Simulation summary

The N-H pair (N<sub>O</sub>–H<sub>i</sub>) in orthorhombic Si<sub>2</sub>N<sub>2</sub>O (disilicon dinitride oxide) (Cmc2<sub>1</sub>, orthorhombic) (charge +1, spin 1/2, about Cs symmetry, nucleus: O with 2 Si at 1.61 to 1.63 Å, 4.97 Å from the atom with the most spin, mean of 2 alike) was studied in DFT-HSE06, where its isotropic part of the ¹⁷O hyperfine tensor equals -2.88 MHz, its ¹⁷O dipolar hyperfine coupling T (A∥ = a<sub>iso</sub> + 2T) equals -0.92 MHz, its ¹⁷O quadrupolar coupling constant C<sub>Q</sub> equals -5.26 MHz, its quadrupolar asymmetry parameter η<sub>Q</sub> equals 0.09, its atomic spin population (Voronoi partitioning) equals 0.005 electrons and its p-orbital spin population in the atom's PAW sphere equals 0.004 electrons. the (011) surface of monoclinic (P21/c) HfO2 (bare, lowest termination found) was studied in r2SCAN+rVV10 (remark: not checked against measurements), where its surface energy equals 1.98 J/m². Within ωB97M-V//r2SCAN+rVV10 with a CCSD(T) cluster correction, the reaction GeH4(g) + H* → GeH3* + H2(g) (exchange with a surface group; the molecule's Ge atom gives one of its own H atoms to the leaving group, and takes the surface's) at a surface Si atom at a step's edge on H-covered Si(001)-2×1 with unrebonded SB steps (4.73 nm² surface cell) (remark: not checked against measurements) is found to have a binding energy before reaction (negative if bound) of -0.26 eV, a reaction energy from separated reactants to separated products of -0.16 eV, a reaction energy ΔE, separated reactants → adsorbed products (before desorption) of -0.20 eV and an E<sub>des</sub> of the gaseous product of 0.04 eV. Within r2SCAN+rVV10, the reaction C4H9S* → C4H8 + SH* at a full inhibitor layer of butanethiol (bound by BuSH → C4H9S* + ½ H2; 6.1 per nm²) on bare Cu(111) (1.48 nm² cell) (remark: its electronic state is in doubt) is found to have a net Bader charge of the reacting S atom at the TS of -0.69 e and a net Bader charge of the reacting H atom at the TS of 0.16 e. Tetrakis(dimethylamido)hafnium adsorbed on a full inhibitor layer of butylphosphonic acid (bound by BuPO3H2 + OH* → PC4H10O3* + H2O; 3.4 per nm²), less one molecule per cell, on a-SiO<sub>2</sub> slab with 4.1 surface OH per nm² (1.45 nm² supercell) was studied in r2SCAN+rVV10 (remark: one patch of a glass that a learned potential made; the slab has a lower form), where its nearest-neighbor distance from the molecule's Hf to inhibitor O equals 2.29 Å, its precursor Hf height above the top non-hydrogen atom of the undisturbed layer equals -2.2 Å and its sum of the Bader net atomic charges over the adsorbed molecule equals 0.01 e. An O atom (bonded to 1 Ga and 2 Zn; 3.74 Å from the defect) at interstitial H (charge -1; as H on metal; nearest metals Zn at 1.7 Å, Zn at 1.8 Å, Zn at 3.5 Å, Ga at 3.6 Å and In at 3.7 Å) in underdense amorphous InGaZnO<sub>4</sub> of density 5.24 g/cm³ was studied in DFT-r2SCAN (remark: not checked against measurements; a learned potential made the glass; usually not the lowest form at this charge; includes a lasting rearrangement of the glass; without the cell's charged background, about 0.2 eV higher per unit of positive charge; with the core hole its sign may differ), where its initial-state O 1s core-level binding energy shift relative to the O average in the defect-free film equals -0.41 eV and its defect-induced initial-state shift in the O 1s binding energy of the same atom equals -0.17 eV. Within DFT-r2SCAN, an In atom (neighbours O at 2.05, 2.06, 2.18, 2.18 and 2.21 Å; nearest metal In at 2.98 Å; 5.21 Å from the defect) at an O vacancy (charge +1; the missing O was bonded to 2 In and 2 Zn; nearest metals Zn at 1.7 Å, In at 2.1 Å, In at 2.2 Å, Zn at 2.9 Å and Zn at 3.4 Å) in amorphous In-Ga-Zn-O (In:Ga:Zn = 5:1:3) (remark: a learned potential made the glass; the structure isn't a minimum in HSE06; it may ionize in a larger cell; this form is never the stable one in HSE06) is found to have an integrated s spin density within the atom's PAW sphere of 0.004 electrons, a p-orbital spin population in the atom's PAW sphere of 0.003 electrons and a d-projected spin population within the atomic PAW sphere of 0.001 electrons. An In atom (bonded to 6 O; 3.96 Å from the defect) at an O vacancy holding one H (charge +1; as H on metal; the missing O was bonded to 1 In and 2 Ga; nearest metals Ga at 1.7 Å, Ga at 1.9 Å, In at 2.2 Å, Ga at 3.4 Å and In at 3.4 Å) in amorphous In-Ga-Zn oxide (In:Ga:Zn = 1:4:1) was studied in HSE06 on r2SCAN geometries (remark: such values missed their lab check, which had only other elements; a learned potential made the glass), where its ¹¹⁵In C_Q equals -137 MHz. a Si dangling bond (backed by three N) with P in place of the Si near the interface of Si3N4 on the polar faces of GaN (interface 2, GaN (000-1) (N face)/amorphous Si<sub>3</sub>N<sub>4</sub>, d = 1.0 Å into the Si<sub>3</sub>N<sub>4</sub>) was studied in TASK (remark: one site in one model; a metastable level in HSE06; the same calculation in HSE06 missed its lab check), where its +1/0 trap level above the GaN valence band edge equals 1.06 eV. The reaction O-H* + SiH2(NEt2)2 → O-SiH2(NEt2)* + HNEt2 (first ligand exchange) on OH/H-terminated Ge(100)-(2×1), one of each per dimer, with all OH groups on the same side of the dimer row (1.28 nm² surface cell) was studied in r2SCAN+rVV10 (remark: this method missed its lab check on barriers; crowded by its periodic images), where its activation barrier relative to the adsorbed state equals 0.45 eV, its transition-state energy relative to the separated reactants equals -0.42 eV, its reverse activation energy from the adsorbed products equals 0.91 eV and its overall reaction barrier, maximum energy rise from any state to a subsequent state, including product desorption equals 0.45 eV. a single Ru adatom at a B step (with a triangular microfacet) of Ru(0001) was studied in transition-state theory on PBEsol (remark: the same calculation in r2SCAN+rVV10 missed its lab check on barriers; functionals disagree on its spin), where its terrace hopping rate per path at 25 °C equals 83 s⁻¹, its terrace hopping rate per path at 100 °C equals 11000 s⁻¹, its terrace hopping rate per path at 250 °C equals 3.1e+06 s⁻¹ and its terrace hopping rate per path at 400 °C equals 6.9e+07 s⁻¹. Within scalar-relativistic r2SCAN, a two-atom system of uncharged Be and Kr in free space (lowest electronic state found, relative to the separated-atom limit) (remark: not checked against measurements) is found to have a V(r = 0.35 Å) of 900.2 eV, a V(r = 0.4 Å) of 654.2 eV, a V(r = 0.45 Å) of 479.8 eV, a V(r = 0.5 Å) of 357.6 eV, a V(r = 0.6 Å) of 210.9 eV and a V(r = 0.7 Å) of 134.3 eV. a two-atom system of uncharged Sr and Re in free space (most stable electronic state found within the spin-unrestricted approach) was studied in scalar-relativistic r2SCAN, where its total spin squared ⟨S²⟩ at an interatomic distance of 0.35 Å equals 3.79, its total spin squared ⟨S²⟩ at an interatomic distance of 0.4 Å equals 0.76, its total spin squared ⟨S²⟩ at an interatomic distance of 0.45 Å equals 0.75, its total spin squared ⟨S²⟩ at an interatomic distance of 0.5 Å equals 0.76, its total spin squared ⟨S²⟩ at an interatomic distance of 0.6 Å equals 0.76 and its total spin squared ⟨S²⟩ at an interatomic distance of 0.7 Å equals 0.75. the gas-phase reaction SiCl(CH3)3 + Si(NH2)4 → Si(CH3)3(NH2) + SiCl(NH2)3 (second reactant: a molecular model of an amino group; surface modeled: silicon nitride) was studied in CCSD(T)//ωB97X-D3(BJ) (remark: not checked against measurements), where its ΔH<sub>rxn</sub> at 298 K equals 15.8 kJ/mol. Within optB88-vdW//rev-vdW-DF2, Ta(CH<sub>3</sub>)<sub>2</sub>Cl adsorbed on the nitrogen-terminated (10-11) face of epsilon-phase TaN (remark: the same calculation in rev-vdW-DF2 missed its lab check) is found to have a formation energy referenced to solid Ta and gas-phase CH<sub>4</sub>, HCl and H<sub>2</sub> of -1.84 eV. Within rev-vdW-DF2//r2SCAN+rVV10, OH on unpassivated InP(110) (coverage 0.68 × 10¹⁴ cm⁻², molecular state) (remark: the same calculation in r2SCAN+rVV10 missed its lab check) is found to have an adsorbate binding energy E<sub>b</sub> (more negative = stronger binding) of -2.31 eV.